Calculated properties

Crystal; Space group; Case; Method; Remark; Result
3C-SiC; F-43m, no. 216; Co_Si, 3C polytype, charge 0, spin 1/2, about Cs symmetry, nucleus: Si with 4 C at 1.88 to 1.90 Å, 3.08 Å from the atom with the most spin, mean of 2 alike, the higher in isotropic coupling's size of 2 such; HSE06; the isotropic part lacks core polarization; "²⁹Si isotropic hf coupling (A_xx + A_yy + A_zz)/3 -11.4 MHz; anisotropic part b of the silicon-29 hyperfine interaction (where A∥ = a + 2b) -0.80 MHz"
gas-phase dissociative electron attachment e⁻ + S(NHMe)(NEtMe) → S(NEtMe) + NHMe⁻; -; -; CCSD(T)//ωB97X-D3(BJ); not checked against measurements; E_th (thermochemical, 0 K) 1.83 eV